At the PET-OMat-S (machine-learned potential) level, NbMn2B4 in Immm, No. 71 (remark: without LO-TO splitting) shows a highest Γ-point phonon frequency of 786 cm⁻¹. According to rVV10, C6H16ClN in P31c (at 2 GPa) (remark: without LO-TO splitting) has a highest Γ-point phonon frequency of 3076 cm⁻¹.